Calculated properties

Calculations on W substituting for Cr in Cr3Ge in Pm-3n (1 in 24) with DFT-PBEsol yield a ΔE<sub>sub</sub> of 0.6 eV.
With r2SCAN+D3(BJ)-ATM, we obtain for a Ga<sub>Zn</sub> center in CsCl-type ZnZr (1-in-16 replacement) a ΔE<sub>sub</sub> of -0.5 eV.
Calculations on a Pb<sub>Al</sub> center in AlPd<sub>2</sub>Ba in R-3m, No. 166 (1-in-8 replacement) with DFT-r2SCAN yield a ΔE<sub>sub</sub> of 0.9 eV.
Calculations on a Pb<sub>Bi</sub> center in BiPt<sub>2</sub>Se<sub>3</sub> in R-3m, No. 166 (1-in-4 replacement) with HSE06+D3(BJ) yield a ΔE<sub>sub</sub> of -0.4 eV.
Calculations on an O<sub>N</sub> center in tantalum(III) nitride (TaN) in I4<sub>1</sub>md, No. 109 (1-in-18 replacement) with DFT-PBEsol yield a ΔE<sub>sub</sub> of 0.0 eV.
With SevenNet-l3i5 (machine-learned potential), we obtain for a Co<sub>Cu</sub> center (7-fold site) in Al<sub>2</sub>Cu<sub>4</sub>HfSr in P-6m2, No. 187 (1-in-16 replacement) a ΔE<sub>sub</sub> of -0.1 eV.
Calculations on a Hg<sub>Zn</sub> center (site 2 of 2) in Zn<sub>3</sub>La<sub>4</sub>Si<sub>5</sub> in P-6m2, No. 187 (1-in-9 replacement) with DFT-PBEsol yield a ΔE<sub>sub</sub> of 0.2 eV.
With WC, we obtain for As substituting for O in reidite (ZrSiO4) in I41/a (1 in 16) (remark: doubtful: it includes the strain energy of another functional's geometry) a ΔE<sub>sub</sub> of 9.1 eV.
With PBEsol+D3(BJ), we obtain for an As<sub>S</sub> center in AlCuSTe in I2<sub>1</sub>2<sub>1</sub>2<sub>1</sub>, No. 24 (1-in-8 replacement) (remark: doubtful: it includes the strain energy of another functional's geometry) a ΔE<sub>sub</sub> of 1.9 eV.
With TM, we obtain for an In<sub>Nb</sub> center (7-fold site) in Nb<sub>3</sub>B<sub>4</sub> in C2/m, No. 12 (1-in-15 replacement) (remark: doubtful: it includes the strain energy of another functional's geometry) a ΔE<sub>sub</sub> of 3.8 eV.
With DFT (LDA), we obtain for a Pt<sub>Cu</sub> center in In<sub>2</sub>Cu<sub>2</sub>Sb in C2/m, No. 12 (1-in-12 replacement) (remark: doubtful: it includes the strain energy of another functional's geometry) a ΔE<sub>sub</sub> of -1.0 eV.
Calculations on a Sn<sub>P</sub> center in wurtzite-derived Zn<sub>2</sub>PN<sub>3</sub> (1-in-6 replacement) with PET-OMat-S (machine-learned potential) yield a ΔE<sub>sub</sub> of 3.9 eV.